TiZrHf2N4 (#12), [100] axis strained uniaxially by +2% / r2SCAN / atomic volume 11.3 Å³ per atom
C8H6I4 (#2), pressure: 4.5 GPa / r2SCAN+D3(BJ) (remark: without LO-TO splitting) / maximum zone-center phonon frequency (no LO-TO splitting) 3200 1/cm
LaFCl2 (#160) / HSE06+D3 / hole conductivity effective mass (directional harmonic mean) 1.236 mₑ
K3Ag2AuAs2 (P21/m) / vdW-DF2 (remark: doubtful: it includes the strain energy of another functional's geometry) / E_form -0.47 eV per atom